| formula | space group | method | result |
|---|---|---|---|
| orthorhombic SrNi$_{5}$Si$_{3}$ | Cmcm, #63 | DFT (r2SCAN) | absorptive part of the interband relative permittivity at 3 eV 8.8; absorptive part of the interband relative permittivity at 5 eV 6.0 |
| Y4IrGe8 | Pmm2 | DFT (r2SCAN) | absorptive part of the interband relative permittivity at 0.5 eV 81; absorptive part of the interband relative permittivity at 0.75 eV 53; absorptive part of the interband relative permittivity at 1 eV 34; absorptive part of the interband relative permittivity at 1.25 eV 23; absorptive part of the interband relative permittivity at 1.5 eV 17; absorptive part of the interband relative permittivity at 2 eV 14 |